Calculated properties

With phonons at Γ and the response to a field (r2SCAN), we obtain for AgZn$_{2}$InS$_{4}$ (I-42m, #121) a static permittivity, as AMSET was given it of 9.1 and a polar phonon's effective energy of 38 meV. Calculations on Ag$_{2}$MgGeO$_{4}$ (Pc, #7) (temperature: 600, bands: hse06, carriers: electrons, doping: 19) with phonons at Γ and the response to a field (r2SCAN) yield a static permittivity, as AMSET was given it of 9.0 and a polar phonon's effective energy of 42 meV. Calculations on strontianite (SrCO$_{3}$) with phonons at Γ and the response to a field (r2SCAN) yield a static permittivity, as AMSET was given it of 7.1 and a polar phonon's effective energy of 42 meV. Calculations on LaAgOTe (P4/nmm, #129) with phonons at Γ and the response to a field (r2SCAN) yield a static permittivity, as AMSET was given it of 19.5 and a polar phonon's effective energy of 31 meV. With phonons at Γ and the response to a field (r2SCAN+rVV10), we obtain for BiScTe$_{3}$ (P2/m, #10) (temperature: 600, bands: hse06, carriers: electrons, doping: 19) a static permittivity, as AMSET was given it of 25.3 and a polar phonon's effective energy of 18 meV. With phonons at Γ and the response to a field (r2SCAN+rVV10), we obtain for ZnAlPSe (R3m, #160) a static permittivity, as AMSET was given it of 9.4 and a polar phonon's effective energy of 41 meV. With phonons at Γ and the response to a field (r2SCAN), we obtain for CuBSeS (Cc) a static permittivity, as AMSET was given it of 9.6 and a polar phonon's effective energy of 53 meV. Calculations on Mg$_{2}$AsN$_{3}$ (Cmc2$_{1}$, #36) with phonons at Γ and the response to a field (r2SCAN+rVV10) yield a static permittivity, as AMSET was given it of 8.6 and a polar phonon's effective energy of 90 meV. With phonons at Γ and the response to a field (r2SCAN+rVV10), we obtain for AgZnInS$_{3}$ (Cm, #8) a static permittivity, as AMSET was given it of 9.3 and a polar phonon's effective energy of 35 meV. With phonons at Γ and the response to a field (r2SCAN+rVV10), we obtain for Na5InS4 (P21/m) a static permittivity, as AMSET was given it of 8.7 and a polar phonon's effective energy of 30 meV. Calculations on WSeS (P-3m1) with phonons at Γ and the response to a field (r2SCAN+rVV10) yield a static permittivity, as AMSET was given it of 11.3 and a polar phonon's effective energy of 30 meV. Calculations on Zn4SeS3 (R3m) with phonons at Γ and the response to a field (r2SCAN) yield a static permittivity, as AMSET was given it of 8.8 and a polar phonon's effective energy of 39 meV. With phonons at Γ and the response to a field (r2SCAN+rVV10), we obtain for Rb$_{2}$Sn$_{2}$S$_{3}$ (P2$_{1}$/c, #14) (temperature: 600, bands: hse06, carriers: holes, doping: 19) a static permittivity, as AMSET was given it of 10.3 and a polar phonon's effective energy of 19 meV. Calculations on zinc blende AlSb with phonons at Γ and the response to a field (r2SCAN+rVV10) yield a static permittivity, as AMSET was given it of 11.4 and a polar phonon's effective energy of 42 meV. Calculations on ScInS3 (I41/amd) (temperature: 600, bands: hse06, carriers: electrons, doping: 19) with phonons at Γ and the response to a field (r2SCAN) yield a static permittivity, as AMSET was given it of 13.0 and a polar phonon's effective energy of 40 meV. Calculations on Au$_{2}$InGaO$_{4}$ (P-3m1, #164) with phonons at Γ and the response to a field (r2SCAN) yield a static permittivity, as AMSET was given it of 10.9 and a polar phonon's effective energy of 59 meV. With phonons at Γ and the response to a field (r2SCAN+rVV10), we obtain for AgZnInTe$_{3}$ (C222$_{1}$, #20) (temperature: 600, bands: hse06, carriers: electrons, doping: 19) a static permittivity, as AMSET was given it of 11.6 and a polar phonon's effective energy of 21 meV. Calculations on CdZn4Se4S (Imm2) with phonons at Γ and the response to a field (r2SCAN) yield a static permittivity, as AMSET was given it of 9.5 and a polar phonon's effective energy of 31 meV. With phonons at Γ and the response to a field (r2SCAN+rVV10), we obtain for Cd$_{5}$OS$_{4}$ (I-4m2, #119) a static permittivity, as AMSET was given it of 9.7 and a polar phonon's effective energy of 39 meV. With phonons at Γ and the response to a field (r2SCAN), we obtain for YVO$_{2}$(SeO$_{3}$)$_{2}$ (P2$_{1}$/c, #14) a static permittivity, as AMSET was given it of 7.5 and a polar phonon's effective energy of 50 meV. With phonons at Γ and the response to a field (r2SCAN), we obtain for arsenopyrite-type FeAsTe a static permittivity, as AMSET was given it of 30.6 and a polar phonon's effective energy of 39 meV. With phonons at Γ and the response to a field (r2SCAN), we obtain for MgGeAs$_{2}$ (I-42d, #122) a static permittivity, as AMSET was given it of 12.1 and a polar phonon's effective energy of 37 meV. Calculations on CuInTe$_{2}$ (I-42d, #122) with phonons at Γ and the response to a field (r2SCAN+rVV10) yield a static permittivity, as AMSET was given it of 14.0 and a polar phonon's effective energy of 20 meV. Calculations on Pb4SnTeS4 (R3m) with phonons at Γ and the response to a field (r2SCAN+rVV10) yield a static permittivity, as AMSET was given it of 452.7 and a polar phonon's effective energy of 24 meV.